Simulation summary

* brucite-type H<sub>2</sub>CdO<sub>2</sub>, 2D form, 1 ML: r2SCAN+D3(BJ) electron affinity 1.77 eV